Computed values

## Gd2W4O15 (P-1)
r²SCAN results
m_h* at 2° from [1−10]: 6.1 m₀
m_h* at 13° from [110]: 27 m₀
m_h* (13° from c*): 41 m₀

## Sc4PdGa (Cm)
r²SCAN results
abs(C_Q) for Ga: 34.6 MHz
position of the highest-frequency peak in the gallium NQR spectrum: 18.7 MHz

## Ir3Zn4 (P63/m)
r²SCAN results
ΔE_f: -0.16 eV per atom

## NaNi4P3 (P4/mmm)
r²SCAN results
Ni 3d PDOS at E_F (states/eV/Ni atom): 0.72
P 3p PDOS at E_F (states/eV/P atom): 0.44

## Sc6Ir5Zn (Immm)
r²SCAN results
remark: metallic, and in good metals electrons carry most of the heat
B/G: 2.35
compressional wave velocity: 4.84 km s⁻¹
v_t: 2.53 km s⁻¹
average sound speed v_avg: 2.83 km s⁻¹
T_D: 329 K
glass limit of κ_lat: 0.84 W m⁻¹ K⁻¹

## Pd8SbAs2 (C2/m)
r²SCAN results
CIELAB lightness L*: 77
colour parameter a*: -1
CIE 1976 b* coordinate: 8
chroma (C*_ab): 8

## Zr2Pd9Ge (P4/mmm)
r²SCAN results
absorption cross section per unit volume of a small sphere in water from 400 to 700 nm: 9.5 μm²/μm³
absorption cross section per unit volume of a small sphere in water from 700 to 1350 nm: 2.8 μm²/μm³

## LaTe3 (lanthanum tritelluride) (Cmcm)
r²SCAN+rVV10 results
CIELAB lightness L*: 72
colour parameter a*: 14
CIE 1976 b* coordinate: 20
chroma (C*_ab): 25

## Sr2NiTeO6 (Fm-3m)
r²SCAN+U results
n(O 2p) per atom summed over filled states: 5.2
occupied O 2p band center relative to the valence band maximum: -2.28 eV

## SrYb2O4 (Pnma)
r²SCAN results
minimum ytterbium–oxygen bond distance d_min: 2.18 angstrom
minimum strontium–oxygen bond distance d_min: 2.59 angstrom

## Pd6Sn2Se (P-62m)
r²SCAN results
CIELAB lightness L*: 79
colour parameter a*: -1
CIE 1976 b* coordinate: 5
chroma (C*_ab): 5

## CoRhPd2As2 (P-4m2)
HSE results
calculated band gap: 0.00 eV